According to HSE06, the Ag<sub>5</sub>La<sub>4</sub>Ca(110) surface (space group P4/mmm) (7.8 Å thick layer) (remark: doubtful: it includes the strain energy of another functional's geometry) has an E<sub>surf</sub> of 0.76 J m-2. According to PET-OMat-S (machine-learned potential), the FeSrO<sub>6</sub>I(11-20) surface (space group P312) (10.4 Å thick layer) (remark: not the ground state) has an E<sub>surf</sub> of 1.12 J m-2.